Simulation summary

According to r2SCAN+D3(BJ), substitutional cadmium on the indium site ($\mathrm{Cd_{In}}$) (site 2 of 7) in In$_{7}$GaSe$_{6}$S$_{2}$ [P3m1] (1 out of 21) has a substitution energy E$_{sub}$ of 0.97 eV.

At the MS-PBEl level, substitutional lithium on the tin site ($\mathrm{Li_{Sn}}$) in 4H-SnS$_{2}$ (1 out of 8) (remark: doubtful: it includes the strain energy of another functional's geometry) shows a substitution energy E$_{sub}$ of 2.81 eV.

At the DFT-HSE06 level, substitutional selenium on the tellurium site ($\mathrm{Se_{Te}}$) (8-fold site) in Ni$_{6}$SbTe$_{2}$ [I4mm] (1 out of 8) (remark: doubtful: it includes the strain energy of another functional's geometry) shows a substitution energy E$_{sub}$ of 0.14 eV.

At the DFT-r2SCAN level, As substituting for P (next to 3 Al and 1 Ga) in Ga2AlPSb2 [P1] (1 in 6) shows a substitution energy E$_{sub}$ of 0.00 eV.

According to TM, substitutional zinc on the aluminum site ($\mathrm{Zn_{Al}}$) (site 2 of 5) in RuPtNi$_{3}$Al$_{5}$ [P4mm] (1 out of 20) (remark: doubtful: it includes the strain energy of another functional's geometry) has a substitution energy E$_{sub}$ of 0.71 eV.

At the DFT-r2SCAN level, C substituting for N (site 3 of 7) in Y3Sc4N7 [Imm2] (1 in 14) shows a substitution energy E$_{sub}$ of 3.97 eV.

According to PET-MAD-S 1.6 (machine-learned potential), substitutional cadmium on the calcium site ($\mathrm{Cd_{Ca}}$) in Sr$_{2}$CaCu$_{2}$ [P4/mbm] (1 out of 6) has a substitution energy E$_{sub}$ of -0.48 eV.

According to SevenNet-l3i5 (machine-learned potential), substitutional palladium on the rhodium site ($\mathrm{Pd_{Rh}}$) in Hf$_{2}$RuRh [Fm-3m] (1 out of 8) has a substitution energy E$_{sub}$ of 0.70 eV.

According to DFT-r2SCAN, La substituting for Ca in Ca2NbNi3As4 [C222] (1 in 6) has a substitution energy E$_{sub}$ of -0.71 eV.

According to MACE-MPA-0 (machine-learned potential), W substituting for Sc in AlB2-type ScB2 [P6/mmm] (1 in 8) has a substitution energy E$_{sub}$ of 0.42 eV.

At the r2SCAN-L level, Au substituting for Ni (site 2 of 2) in Ni6InSn [P-6m2] (1 in 18) (remark: doubtful: it includes the strain energy of another functional's geometry) shows a substitution energy E$_{sub}$ of 0.45 eV.

At the DFT-PBEsol level, substitutional niobium on the nickel site ($\mathrm{Nb_{Ni}}$) in tetrataenite (NiFe) (1 out of 16) shows a substitution energy E$_{sub}$ of 0.54 eV.

At the AM05 level, substitutional chromium on the silicon site ($\mathrm{Cr_{Si}}$) in Ni$_{3}$Si [Pm-3m] (1 out of 8) (remark: doubtful: it includes the strain energy of another functional's geometry) shows a substitution energy E$_{sub}$ of 2.54 eV.

According to DFT-HSE06, In substituting for Mg in SrMgAu2Ga2 [P-3m1] (1 in 9) (remark: doubtful) has a substitution energy E$_{sub}$ of 0.79 eV.

According to DFT-PBEsol, a substitutional tin impurity at the silicon site in PSiTe2Y4 [P2/m] (substitution level 1/4) has a substitution energy E$_{sub}$ of 0.43 eV.

At the DFT-r2SCAN level, Ta substituting for Zr in ZrHg [P4/mmm] (1 in 16) shows a substitution energy E$_{sub}$ of 1.23 eV.

At the LAK level, substitutional nickel on the palladium site ($\mathrm{Ni_{Pd}}$) in Rh$_{2}$PdAl$_{3}$ [P4/mmm] (1 out of 4) (remark: doubtful: it includes the strain energy of another functional's geometry) shows a substitution energy E$_{sub}$ of 0.45 eV.

According to DFT-PBEsol, Ag substituting for Pt (next to 8 Cu and 4 Pt) in Pt5PdCu6 [P2/m] (1 in 10) has a substitution energy E$_{sub}$ of 0.26 eV.

According to vdW-DF3-opt2, substitutional germanium on the phosphorus site ($\mathrm{Ge_{P}}$) (site 4 of 5) in B$_{6}$P$_{5}$Sb [Cm] (1 out of 10) (remark: doubtful: it includes the strain energy of another functional's geometry) has a substitution energy E$_{sub}$ of 1.78 eV.

According to DFT (LDA), substitutional arsenic on the antimony site ($\mathrm{As_{Sb}}$) (11-fold site) in Li$_{2}$Sb [P-62c] (1 out of 12) (remark: doubtful: it includes the strain energy of another functional's geometry) has a substitution energy E$_{sub}$ of -0.29 eV.

At the DFT-PBEsol level, substitutional arsenic on the antimony site ($\mathrm{As_{Sb}}$) in Hf$_{4}$AlC$_{2}$Sb [P-6m2] (1 out of 4) shows a substitution energy E$_{sub}$ of -0.57 eV.

According to SevenNet-0 (machine-learned potential), substitutional copper on the iron site ($\mathrm{Cu_{Fe}}$) in ScFe$_{4}$Ga [F-43m] (1 out of 16) has a substitution energy E$_{sub}$ of 0.33 eV.

At the DFT-HSE06 level, V substituting for Ti in ScTiNi [P-62m] (1 in 9) (remark: doubtful: it includes the strain energy of another functional's geometry) shows a substitution energy E$_{sub}$ of -0.08 eV.

At the PET-OMat-S (machine-learned potential) level, substitutional zirconium on the tantalum site ($\mathrm{Zr_{Ta}}$) in Ta$_{2}$Pt$_{9}$In [P4/mmm] (1 out of 4) shows a substitution energy E$_{sub}$ of -1.61 eV.